DFT results

| formula | space group | case | theory | result |
|---|---|---|---|---|
| Cu3Mo13 | Amm2, No. 38 | - | MACE-MPA-0 (machine-learned potential) | ΔHf 0.2 eV/atom |
| Mg2Ni3Si Laves phase | - | - | r2SCAN | ΔHf -0.5 eV/atom |
| Ba2CuPd3Zn4 | C222 | +2% uniaxial strain along [100] | SG4 | average DOS within approximately ±0.2 eV of the Fermi level 0.447 states/eV per atom |
| TiAg | R-3m | - | PBEsol+SOC | average DOS within approximately ±0.4 eV of the Fermi level 1.237 states/eV per atom |
| CoSbS | P21/c | - | PBEsol | ΔHf -0.5 eV/atom |
| KBa2PtO6 | P4/mmm, No. 123 | - | PBEsol | ΔHf -1.2 eV/atom |
| InNiF6 | R-3 | spins alternating (10-11) planes | PBEsol | density ρ 4.757 g cm⁻³; average nearest-neighbor distance 1.890 Å |
| Mn4FePtNi4 | P4mm, No. 99 | -0.8% biaxial strain in the (001) plane | HSE06 | net magnetization 2.3 Bohr magnetons per atom |